{"formula": "Cd2ZnTe3", "sg": "Cmc21", "xc": "r2SCAN meta-GGA", "remark": "without LO-TO splitting", "top optical phonon [cm-1]": 181}
{"formula": "rhombohedral calcium hexafluoroplumbate(IV)", "sg": "R-3", "xc": "PET-MAD-S 1.6 (machine-learned potential)", "elastic constant C44 [GPa]": 19.78, "Poisson's ratio (Hill average)": 0.018, "longitudinal speed of sound in a polycrystal [km/s]": 2.166, "transverse speed of sound in a polycrystal [km/s]": 1.517, "elastic Debye temperature [K]": 189.8}